* HoNiGe (Pnma, no. 62): DFT (r2SCAN) ΔEf -0.85 eV atom⁻¹
* NaGd2O2F3 (R3m): DFT-PBE ΔEf -3.46 eV atom⁻¹
* K2Pt2In (C2/c): DFT (r2SCAN) ΔEf -0.34 eV atom⁻¹
* AgTiO2F (I212121, no. 24): HSE06+D3 ΔEf -2.31 eV atom⁻¹
* Cs2CrF5 (P4/mmm, no. 123): r2SCAN+U ΔEf -3.12 eV atom⁻¹
* K3Na3TcAs3O (P63mc, no. 186): DFT (r2SCAN) ΔEf -0.66 eV atom⁻¹
* LaMg2H7 (P41212, no. 92): DFT (r2SCAN) ΔEf -0.30 eV atom⁻¹
* LiMn3O2(BO3) (Pm, no. 6): r2SCAN+U ΔEf -2.18 eV atom⁻¹